DFT results

crystal; case; theory; remark; result
OH-terminated α-cristobalite SiO2(101) with 4.9 OH nm⁻² as single silanols; "reaction O-WCl5* + H2O → O-WCl4(OH)* + HCl (co-reactant's ligand exchange; following O-H* + WCl6 → O-WCl5* + HCl; the grafted W is bonded to one O of the surface), 1.63 nm² cell"; transition-state theory on HSE06-D3(BJ)//r2SCAN+rVV10 with a ωB97M-V cluster correction; r2SCAN+rVV10 missed its lab check on barriers; "decadic logarithm of the unimolecular rate constant (s⁻¹) for reaction of the adsorbed complex at 300 °C 1.2; decadic logarithm of the unimolecular rate constant (s⁻¹) for reaction of the adsorbed complex at 400 °C 2.8"
(10-10)-oriented β-Si3N4 covered by NH2 and NH species at respective areal densities of 4.5 and 4.5 per nm²; etch step (*N)3Si(NH2) + HCl(g) → (*N)3SiCl + NH3(g) (HCl replacing NH2), 1.32 nm² cell; transition-state theory on rev-vdW-DF2//r2SCAN+rVV10; "r2SCAN+rVV10 missed its lab check on barriers; a higher saddle may lie on the way; a lower path may exist; a proton is already shared or passed in the adsorbed state; the saddle covers only a later part of the step"; "decadic logarithm of the barrier-crossing rate constant in s⁻¹ from the adsorbed state at 25 °C -9.8; decadic logarithm of the barrier-crossing rate constant in s⁻¹ from the adsorbed state at 250 °C -0.2; decadic logarithm of the barrier-crossing rate constant in s⁻¹ from the adsorbed state at 600 °C 4.9"
hydroxylated α-Al2O3(0001), with 15.3 bridging OH per nm²; reaction O-H* + BEt3 → O-BEt2* + C2H6 (first ligand exchange), 1.37 nm² cell; transition-state theory on r2SCAN+rVV10; "this method missed its lab check on barriers; a higher saddle may lie on the way; other bonds change too"; "decadic logarithm of the unimolecular rate constant (s⁻¹) for reaction of the adsorbed complex at 100 °C -7.9; decadic logarithm of the unimolecular rate constant (s⁻¹) for reaction of the adsorbed complex at 200 °C -3.6; decadic logarithm of the unimolecular rate constant (s⁻¹) for reaction of the adsorbed complex at 300 °C -0.7; decadic logarithm of the unimolecular rate constant (s⁻¹) for reaction of the adsorbed complex at 400 °C 1.2"